DFT results

bare Si(100), with buckled dimers (p(2×2)), reaction SiCl4 → SiCl3* + Cl* (dissociative adsorption), 1.18 nm² cell | r²SCAN+rVV10 (remark: not checked against measurements) | adsorption energy before reaction (negative if bound): -0.44 eV | reaction energy (from the separated reactants to the product): -2.29 eV | reaction energy (from the separated reactants to the product, at the best site found): -2.61 eV